{"formula": "CaFeC", "sg": "P4/nmm, tetragonal", "xc": "PET-OMat-S (machine-learned potential)", "remark": "without LO-TO splitting", "highest-frequency Γ mode without LO–TO splitting [cm⁻¹]": 580}
{"formula": "Ni2Pd2Sn3", "sg": "Amm2", "case": "on the lattice of Ni2Cu2Sn3", "xc": "PET-OMat-S (machine-learned potential)", "Hill-averaged shear modulus G_H [GPa]": 24.24, "VRH Young's modulus [GPa]": 68.49, "ν_H": 0.413, "speed of sound (longitudinal, polycrystalline) [km s⁻¹]": 4.167, "polycrystalline transverse sound velocity [km s⁻¹]": 1.605, "Debye temperature Θ_D from the average sound velocity [K]": 209.5}